Calculated properties

Compound & Symmetry & Case & Functional & ΔE$_f$ [eV] \\
\hline
ordered W$_{0.5}$Mo$_{0.5}$Se$_2$ & P$\bar{6}$m2 & neutral Se vacancy (VSe) (next to 3 Mo), 24-atom cell, from the pure elements & PET-OMat-S+D3(BJ) (machine-learned potential) & 3.31 \\